Simulation summary

GaInN2 (Pmn21), on the lattice of ScInN2 by r²SCAN -> ⟨dNN⟩ 2.062 Å, mean bond length between the Ga site and its 4 nearest neighbours 2.059 Å
Ti3Ag (Pm-3n, no. 223), (001) biaxial strain, ε∥ = -3%, ε⊥ = 0 by r²SCAN -> ⟨dNN⟩ 2.565 Å, distance from titanium to the closest atom in its first coordination shell 2.462 Å, longest Ti bond length in the first coordination shell 3.109 Å